DFT results

Calculations on an O atom (bonded to 2 In and 2 Ga; to 2 In and 1 Ga without the defect; 2.80 Å from the defect) at interstitial H (charge -1; as H on metal; nearest metals Zn at 1.8 Å, In at 1.9 Å, Zn at 2.7 Å, Ga at 2.7 Å and In at 2.8 Å) in InGaZnO₄ (amorphous, low density, 5.24 g/cm³) with DFT-r2SCAN (remark: such values missed their lab check; a learned potential made the glass; usually not the lowest form at this charge; includes a lasting rearrangement of the glass) yield a ¹⁷O quadrupole coupling C_Q (eQV_zz/h) of 4.88 MHz and an electric-field-gradient (EFG) asymmetry η of 0.20.
Calculations on an O atom (bonded to 3 In; 3.91 Å from the defect) at interstitial H (charge +1; as a hydroxyl; nearest metals In at 2.5 Å, In at 2.5 Å, In at 2.6 Å, In at 2.7 Å and In at 2.8 Å) in glassy In₂O₃ with DFT-r2SCAN (remark: such values missed their lab check; a learned potential made the glass) yield a ¹⁷O quadrupole coupling C_Q (eQV_zz/h) of 5.37 MHz and an electric-field-gradient (EFG) asymmetry η of 0.46.